Calculated properties

Pd3BiP [Imma] was studied in hybrid DFT (HSE06), where its computed band gap equals 0.00 eV.
Within hybrid DFT (HSE06), LiCeO2 [#14] is found to have a computed band gap of 2.88 eV.
Within hybrid DFT (HSE06), Rb2AgCrS4 [#70] is found to have a computed band gap of 1.29 eV.
Ca2ScVO6 [#14] was studied in hybrid DFT (HSE06), where its computed band gap equals 3.11 eV.